| Crystal | Symmetry | System | Functional | Remark | Result |
|---|---|---|---|---|---|
| Ti4C2PSe | No. 187 | V(Ti)⁰ defect (site 1 of 2), 32-atom supercell | DFT (r2SCAN) | - | N(E) within ~0.4 eV of E_F 0.414 states/eV per atom |
| W5Al6 | No. 65 | - | vdW-DF-cx | - | N(E) within ~0.4 eV of E_F 0.540 states/eV per atom |
| cubic Ti2C | - | As(Ti) defect, 1 in every 32 substituted | r2SCAN+SOC | - | N(E) within ~0.4 eV of E_F 0.552 states/eV per atom |
| Cr2Te2BrI | - | Ti substituting for Cr (next to 2 Br and 4 Te) in a sheet, 1 in 12 | hybrid DFT (HSE06) | - | N(E) within ~0.4 eV of E_F 0.101 states/eV per atom; near-E_F spin polarization 67.83 %; total spin magnetic moment of the cell 34.21 Bohr magnetons; maximum atom-resolved spin moment 3.351 Bohr magnetons |
| SrPd4In | F-43m | - | r2SCAN+D3(BJ)-ATM | - | N(E) within ~0.4 eV of E_F 0.415 states/eV per atom |
| CaPuO4 | No. 166 | - | PBEsol+U | doubtful | N(E) within ~0.4 eV of E_F 0.044 states/eV per atom; near-E_F spin polarization 99.35 % |
| Sc2Rh5P2 | P4/mmm | neutral P-on-Rh antisite (14-fold site), 36-atom cell | hybrid DFT (HSE06) | - | N(E) within ~0.4 eV of E_F 0.303 states/eV per atom |
| RuGa | No. 123 | V(Ru)⁰ defect, biaxial ε_∥ = -1.5% on (001), 32 atoms/cell | SOGGA11 | - | N(E) within ~0.4 eV of E_F 0.769 states/eV per atom |